Simulation summary

crystal, case, method, remark, nearest-neighbour distance from the molecule's H to surface La [Å], net Bader charge of the adsorbed molecule [e]
(0001) facet of hexagonal La₂O₃ bearing 10.0 hydroxyl (OH) groups per square nanometer, "tricarbonyl(2,3-dimethylbutadiene)ruthenium adsorbed, 1.20 nm² cell", r²SCAN+rVV10, "the slab has a lower form; the surface has many forms, and lower ones may exist", 2.98, -0.03